| formula | system | theory | remark | reacting Zr-Cl distance at the transition state [Å] | reacting Zr-W distance at the transition state [Å] | reacting Cl-W distance at the transition state [Å] |
|---|---|---|---|---|---|---|
| bare W(110) | reaction ZrCl4 → ZrCl3* + Cl* at a full inhibitor layer of (dimethylamino)trimethylsilane (bound by SiMe3(NMe2) → SiC5H14N* + ½ H2; 2.0 per nm²), 1.48 nm² cell | r2SCAN+rVV10 | an unconfirmed saddle; the inhibitors move aside, over an unknown barrier | 3.30 | 3.69 | 2.57 |